Calculated properties

compound; space group; system; method; remark; result
CuY2Se; Cmcm; -; vdW-DF3-opt1; -; density of states within about 0.2 eV of the Fermi level 0.646 states/eV per atom
Rh2BaB2; I4/mmm; -; rMS-RPBEl; -; density of states within about 0.2 eV of the Fermi level 0.239 states/eV per atom
(101) Mo4Sc3 surface; I4/mmm; 9.4 Å thin film; r2SCAN; -; density of states within about 0.2 eV of the Fermi level 1.168 states/eV per atom
(110) Bi2Ga surface; I4/mmm; 13.2 Å thin film; PBEsol; -; density of states within about 0.2 eV of the Fermi level 0.542 states/eV per atom
(100) Ag2LaSi2 surface; I4/mmm; 6.4 Å thin film; PBEsol; doubtful; density of states within about 0.2 eV of the Fermi level 0.505 states/eV per atom
Hf3S4SeTe; Cm; -; LDA; -; density of states within about 0.2 eV of the Fermi level 0.095 states/eV per atom
Ni3CoFe2; P-3m1; -; PBEsol; -; "density of states within about 0.2 eV of the Fermi level 0.998 states/eV per atom; spin polarisation near the Fermi level -56.54 %; largest spin moment on one atom 2.416 μB"
PtNi5; P4/mmm; (110) surface, 3.6 Å film; r2SCAN+rVV10; -; "density of states within about 0.2 eV of the Fermi level 1.296 states/eV per atom; spin polarisation near the Fermi level -74.73 %; largest spin moment on one atom 0.929 μB"
Rh2Cr; Cmcm; -; r2SCAN+rVV10; -; density of states within about 0.2 eV of the Fermi level 0.859 states/eV per atom
(101) Al2BaGe2 surface; I4/mmm; 12.1 Å thin film; EV93; -; density of states within about 0.2 eV of the Fermi level 0.283 states/eV per atom
(100) PtVNb6 surface; I4/mmm; 6.8 Å thin film; r2SCAN; -; density of states within about 0.2 eV of the Fermi level 1.129 states/eV per atom
In5AgSb; I4mm; -; LDA; -; density of states within about 0.2 eV of the Fermi level 0.460 states/eV per atom
Zr6GeBi2; P-62m; (10-10) surface, 6.6 Å film; HISS; doubtful: the average over energy may be far from the value at the Fermi level itself, and can even change the other way; density of states within about 0.2 eV of the Fermi level 0.517 states/eV per atom
Hf3Zn2; P4/mmm; (101) surface, 9.5 Å film; PBEsol; -; density of states within about 0.2 eV of the Fermi level 0.881 states/eV per atom
RuV2; -; thin (0001)-oriented layer, ~13 Å slab cut parallel to {111} of the cubic parent structure, with Cr occupying the outermost V sites; PBEsol; -; density of states within about 0.2 eV of the Fermi level 0.843 states/eV per atom
(11-20) PdScSi surface; P-6m2; 4.2 Å thin film; PBEsol; -; density of states within about 0.2 eV of the Fermi level 0.756 states/eV per atom